Calculated properties

HfNbSn in I4/mmm, (100) surface, 4.0 Å film
functional: DFT-HSE06
calculated band gap: 0.00 eV

tetragonal ZrPd$_5$Ag$_2$ in I4/mmm, tetragonal, (1 0 0) slab, 4.0 Å slab
functional: EV93
remark: doubtful
density of states within about 0.2 eV of the Fermi level: 0.353 states/eV per atom

Sc5Ir4Pd in P4/mmm
functional: r²SCAN-L
remark: doubtful: it includes the strain energy of another functional's geometry
energy of formation: -1.07 eV/atom

Na2MnSnO4 in P2/m, neutral O vacancy (next to 1 Mn, 3 Na and 2 Sn), 32-atom cell
functional: N12
density of states within about 0.4 eV of the Fermi level: 0.192 states/eV per atom
spin polarisation near the Fermi level: 65.42 %
net spin moment of the cell: 18.02 μB
largest spin moment on one atom: 4.285 μB